Calculated properties

monoclinic HfO2(001) after fluorination, with 7.6 F atoms/nm² in bridge sites, surface Hf atom (bonded to 4 O and 2 F, and to Cl of the adsorbate; 1.0 Å below the adsorbate-free surface's top heavy atom) beside intact adsorbed SiMe3Cl, adsorbed at a surface density of 0.95 × 10¹⁴ per cm² by PBEsol ΔSCF on r²SCAN+rVV10 geometries (remark: its lab check passed, but had no case like this; one of several forms of this termination; the surface is metastable, as it has a lower form; its calibration, in a metal, may not carry over; at best metastable, as a reacted form is lower; less sure for a transition metal in a compound) -> EB(Hf 4f7/2) (adsorbate-free surface E_vac = 0, calibrated to one experimental line) 22.25 eV
a-Al3O3N, reaction Al-O + NH3 → Al-NH2 + H-O of one molecule with one Al-O bond, at one 1.98 Å bond picked for a low transition state, with the attacked Al bonded to 4 O and 1 N, and the leaving O to 3 Al at angles of 89° and 138° to the bond, in the product by r²SCAN+rVV10 (remark: a learned potential made the glass; other bonds change too; the attacked bond doesn't fully break) -> Al···O separation of the attacked centre and the leaving atom 2.39 Å, d(Al–N) between the attacked atom and the N from the molecule 2.02 Å, distance of the transferred hydrogen atom from the molecule's nitrogen atom 3.51 Å, distance d(O–H) between the leaving and transferred atoms 0.99 Å
reaction I2* → 2 I* on N-terminated ε-TaN(10-11) by harmonic transition-state theory on rev-vdW-DF2 (remark: this method missed its lab check on barriers; no saddle, as the path falls straight to the products; a reactant or product has no intact minimum) -> log10 of the reverse reaction rate per site in s⁻¹ at unit coverages and 300 °C -25.4
Si in a subsurface interstitial site below the Al-terminated (110) face of TiAl in the γ phase, indices of the four-atom cell, 1.5 Si atoms/nm², most stable site 2.15 to 5 Å deep by r²SCAN+rVV10 on rescaled rev-vdW-DF2 geometries (remark: the same calculation in rev-vdW-DF2 missed its lab check on pure metals; the slab may have a lower magnetic state; a whole plane shifted sideways, so it may depend on the slab's size; metastable, as a structure with a displaced host atom lies over 1 eV lower; reference state: metastable, as a structure with a displaced host atom lies lower) -> energy relative to the adsorbed state Si* 2.97 eV
gas-phase protolysis NbH3Cp2 + N2H4 → NbH3(NH2NH)Cp + CpH by r²SCAN-D4//ωB97X-D3(BJ) (remark: the same calculation in ωB97M-V missed its lab check on transition metals' reaction enthalpies) -> ΔrH(298 K) 99.2 kJ mol⁻¹
free-standing 6-cation-layer (0001) slab of hexagonal P-3m1 La2O3, indices on the 3.9×3.9×6.1 Å cell, (2×2) cell, no passivation, 2 Sr_La and 1 V_O per 53 Å² supercell, dopants directly beneath the surface cation layer by PBEsol on r²SCAN+rVV10 geometries (remark: the same calculation in r2SCAN+rVV10 missed its lab check) -> energy of segregation from the centre of the film (negative if favourable) 0.004 eV per Sr
diamond-cubic germanium (Fd-3m, #227), nitrogen–nitrogen defect pair (N(Ge)–N(Ge)), at the measured lattice, charge 0, D3d symmetry, atom: one of the defect's two N, with 3 Ge as neighbours by r²SCAN (remark: a nearby empty level may soften the modes too much; the cell may be too small) -> highest local vibrational mode (LVM) frequency with only this atom allowed to move 543 1/cm, middle principal Einstein frequency of the atom with the rest of the lattice held fixed 541 1/cm, lowest principal Einstein frequency of the atom with the rest of the lattice held fixed 251 1/cm
the second transition state in the aqueous cleavage of the Si-N bond of Si(SiH3)2(NH2)-NHSiH3 (a cluster model of silicon-rich nitride) by HF, 3 further explicit waters, etchant at 1 mol/L, associative path; at this point: 2 H transfers by ωB97M-V/SMD//B3LYP-D4 -> Wiberg bond index of the Si–N bond to the leaving group 0.48, net atomic charge of the silicon centre from intrinsic atomic orbitals 0.98 e, intrinsic atomic orbital (IAO) charge of the departing nitrogen -1.03 e
Si–N bond scission by water in the aqueous phase for silicon oxynitride modeled as the Si(OSiH3)(NH2)2-NHSiH3 cluster, associative reaction in pure water with 3 more waters included explicitly, alternative to the lowest route found by LC-ωPBE-D3(BJ)/SMD//B3LYP-D4 (remark: this method missed its lab check; ωB97M-V's Si-N barriers are far below those from measured etch rates) -> Gibbs free energy of activation ΔG‡ at 25 °C for the greatest climb from the reactants or any previously reached minimum 78.0 kJ mol⁻¹
monoclinic ZrO2 (P21/c), La on Zr's site next to Si on Zr's site, charge -1, C1 symmetry by HSE06 at r²SCAN's lattice -> average distance between the defect Si atom and 4 neighboring O atoms 1.654 Å
amorphous Mo2C with one added Ti atom, initially placed in the largest voids and relaxed, averaged over sites by RPBE on r²SCAN geometries (remark: the same calculation in r2SCAN missed its lab check; a learned potential made the glass; single hops understate the barrier to diffusion) -> lowest barrier for a single hop 1.85 eV, saddle-point energy of the lowest-barrier hop relative to bulk Ti 1.86 eV
aqueous oxidation of the Si-Sb bond of SiH2(OH)-SbH2 (a cluster model of antimony-doped silicon) by H2O2 with HF, 3 additional explicit water molecules, 1 M preassociated etchant, single-step oxidation by r²SCAN-D4/SMD//B3LYP-D4 (remark: this method missed its lab check) -> Gibbs free energy of the reactant complex relative to the separated reactants at 25 °C 12.7 kJ mol⁻¹, free-energy barrier relative to infinitely separated reactants, Si-O forms, Sb-O forms, Si-Sb breaks, O-O breaks, 3 H transfers, 25 °C 57.4 kJ mol⁻¹, Gibbs free energy change from the separated reactants to the product complex at 25 °C -425.5 kJ mol⁻¹
a free-standing (110) film of 6 cation layers cut from rutile (P42/mnm) GeO2, 2×1 cell, bare, doped with 2 Al for Ge and 1 O vacancy per 36 Å² cell, dopants in the middle layers by r²SCAN+rVV10 (remark: not checked against measurements) -> solution energy (taking up corundum and giving off rutile GeO2) 0.790 eV per Al, doping-induced change in vacuum-level offset (absolute value) 0.05 eV
the gas-phase protolysis AlH(CH3)2 + CH3CH(CH3)OH → Al(CH3CH(CH3)O)(CH3)2 + H2 by ωB97X-D3(BJ) -> entropy change from separated reactants to the transition state on the singlet potential energy surface at 298 K and 1 bar -182.0 J/(mol K), zero-point energy of the singlet transition state relative to the separated reactants -2.0 kJ mol⁻¹
gaseous MoCp(allyl), name: (allyl)(cyclopentadienyl)molybdenum by binary-encounter-Bethe (BEB) theory on G0W0 levels//ωB97X-D3(BJ) (remark: not checked against measurements; a ground state's spin is unsure) -> peak electron-impact TICS 28.3 Å², peak position of the electron-impact ionization cross section 68 eV
reaction Al(EtCp)Cl* → Al(EtCp)* + Cl* on Al-terminated NiAl(100) by r²SCAN+rVV10//rev-vdW-DF2 (remark: this method puts whole depositions too far uphill; an adsorbate's ring lies on the surface, and has nearly left its metal) -> surface reaction energy ΔE, each adsorbate in its own cell -0.09 eV
short-circuited TiN(111)/AlN(0001)/TiN(111) capacitor with a wurtzite film and Ti-terminated electrodes, 8 cation planes thick, rock-salt TiN strained to fit the film, abrupt single-domain model, with 2/3 N added for each outermost cation at its top interface, polarized toward the top interface by HSE06 band edges on the r²SCAN+rVV10 line-up (remark: this method missed its lab check) -> electron barrier Φe at the interface with negative bound polarization charge 2.21 eV, electron barrier height for polarization directed toward the interface 3.05 eV, hole SBH at the interface on the tail side of the polarization vector 3.48 eV, hole injection barrier at the electrode to which the polarization points 2.64 eV
substitutional Cl on the O site in the Mo(110)/m-HfO2(010)/Mo(110) metal–insulator–metal stack, in m-HfO2, 9.9 Å from the outermost atomic plane of the electrode at interface 1, coordinated by 3 Hf, 9.4×10¹³ cm⁻² by r²SCAN (remark: one site in one model; not checked against measurements) -> formation energy with EF at the electrode Fermi level, relative to Cl2 and O2 molecules 5.20 eV
niobium disilicide (P6222, #180), B at a vacancy trap on the Si sublattice, B coordinated by 7 Si and 5 Nb by RPBE on rescaled r²SCAN geometries (remark: not checked against measurements) -> binding energy of interstitial boron to the vacancy excluding ZPE (positive for attraction) 1.70 eV, Eb(B–vacancy) for interstitial B (positive = bound, incl. r²SCAN ZPE) 1.76 eV
niobium trialuminide (I4/mmm, #139), B(i) diffusion, along the fastest diffusion direction, nearly isotropic by r²SCAN + harmonic transition-state theory (remark: not checked against measurements) -> common logarithm of the diffusion constant in m² s⁻¹ at 100 °C -36.9, common logarithm of the diffusion constant in m² s⁻¹ at 400 °C -23.0, common logarithm of the diffusion constant in m² s⁻¹ at 800 °C -16.2, diffusion Ea (local Arrhenius slope, 400 °C) 2.41 eV, base-10 logarithm of the Arrhenius prefactor for diffusion in m²/s at 400 °C -4.9
Ru(CH3)Cp(CO)2 adsorbed on Ru(0001) precovered with 7.5 NH per nm², 1.59 nm² cell by rev-vdW-DF2 (remark: the layer has a lower arrangement that the search missed) -> Bader net charge Q_ads -1.03 e, work function change upon adsorption, ΔΦ -0.08 eV, highest unscaled harmonic adsorbate frequency ω_max 3163 1/cm
wurtzite aluminum nitride, yttrium–germanium defect pair (Y(Al)–Ge(Al)), charge 0, spin 1/2, about C1 symmetry, nucleus: Al with 4 N at 1.87 to 1.89 Å, 3.17 Å from the atom with the most spin by r²SCAN on HSE06 geometries (remark: this charge is never the stable one) -> e²qQ/h of ²⁷Al 1.60 MHz, net spin within the atom's Voronoi cell 0.014 electrons
amorphous mixed oxide of indium, gallium and zinc in the atomic proportions 4:1:1, O atom (bonded to 2 In and 1 Zn; 3.10 Å from the defect) at an O vacancy (charge 0; the missing O was bonded to 3 In and 1 Zn; nearest metals In at 1.9 Å, In at 2.2 Å, Zn at 2.5 Å, In at 2.6 Å and Ga at 3.2 Å) by LAK on r²SCAN geometries (remark: such values missed their lab check; a learned potential made the glass) -> ¹⁷O quadrupole coupling constant (C_Q) 4.91 MHz
clean α-Al2O3(0001), C atom (bonded to 2 H, N and C; 3.3 Å above the adsorbate-free surface's top heavy atom; one of 2 alike) of intact adsorbed Ta(NtBu)(NEt2)3, adsorbed at a surface density of 0.73 × 10¹⁴ per cm² by PBEsol ΔSCF on r²SCAN+rVV10 geometries (remark: its lab check passed, but had no case like this; partly dissociated, with a bond stretched by over 18%) -> EB(C 1s) (adsorbate-free surface E_vac = 0, calibrated to one experimental line) 290.77 eV
Mo(C6H6)2 adsorbed on Mo(110) precovered with 9.1 CO per nm², 1.75 nm² cell by rev-vdW-DF2 (remark: this method missed its lab check on clean surfaces; the program warned about an electronic state) -> adsorption energy, with more negative values meaning stronger binding -2.27 eV, change in adsorption energy relative to the clean surface (positive = weaker binding) -0.26 eV
amorphous InGaO_x (In/Ga = 1/2), In atom (bonded to 7 O; 3.56 Å from the defect) at an O vacancy (charge +2; the missing O was bonded to 2 Ga; nearest metals Ga at 2.2 Å, Ga at 2.7 Å, Ga at 2.9 Å, In at 3.4 Å and In at 3.5 Å) by LAK on r²SCAN geometries (remark: such values missed their lab check, which had only other elements; a learned potential made the glass) -> indium-115 quadrupolar coupling C_Q -52 MHz
bare (111)-oriented Rh, band of the up-and-down vibration of H bonded to three Rh (mixed with the in-plane vibration of H bonded to three Rh; one mode per cell) at the reacting site after the step SiH2Cl* → SiH2* + Cl* (earlier: SiH2Cl2 dissociates at its bond to Cl), cell covering 1.0 square nanometres by GGA-PBEsol (remark: such values missed their lab check in r2SCAN+rVV10; the product may have lower forms) -> vibrational frequency in the harmonic approximation 1357 1/cm
β-Si3N4(10-10) slab, initially unpassivated, carrying adsorbed hydrogen at an areal density of 1.5 atoms/nm², simulation cell with a 1.32 nm² cross-section parallel to the surface by r²SCAN+rVV10 -> initial mean Bader charge of surface N later bonded to 1 added H -2.28 e, mean QTAIM (Bader) atomic charge of surface N in the modified surface, 1 added H attached -2.04 e, mean N–Si back-bond length before modification, for back bonds that stay intact, surface N bonded to 1 of the added H 1.614 Å, final mean length of surviving N–Si back bonds at surface N coordinated by 1 added H 1.697 Å
A-type lanthana, hafnium–fluorine defect pair (Hf(La)–F(O)), lowest-energy structure taken separately for each charge by DD-r²SCAN (remark: the supercell may bias an open shell's anisotropy; unreliable, as a carrier is only weakly bound; not checked against measurements) -> rate of change of the formation energy with equibiaxial tensile strain in (001), charge +1, Fermi level at the top of the valence band 52 meV/%, rate of change of the formation energy with uniaxial-stress tensile strain along [100], q = +1, Fermi energy at the valence band edge, lowest value over orientations -47 meV/%, max ∂E_form/∂ε for [100] uniaxial stress, tension positive, maximum taken over orientations, charge state q = +1, εF = VBM 45 meV/%
amorphous mixed oxide of indium, gallium and zinc in the atomic proportions 1:1:2, O atom (bonded to 2 Ga and 1 Zn at 1.82 to 1.98 Å), defect-free quenched configuration #8 by r²SCAN with semicore states (remark: such values missed their lab check; a learned potential made the glass) -> ¹⁷O quadrupole coupling constant (C_Q) 5.85 MHz
gold (Fm-3m, #225), Al_Au at the (111) CTB by r²SCAN (VASP) -> relaxation volume far from the fault -2.8 Å³
gaseous Pt(CO)3(NMe3), name: tricarbonyl(trimethylamine)platinum by B2GP-PLYP-D3(BJ)//ωB97X-D3(BJ) (remark: not checked against measurements) -> vertical ionisation energy (VIE) 8.06 eV, IE_ad 7.42 eV, adiabatic electron affinity (anion is a weakly bound complex of fragments) 0.99 eV, vertical electron detachment energy of the weakly bound anionic fragment complex 1.47 eV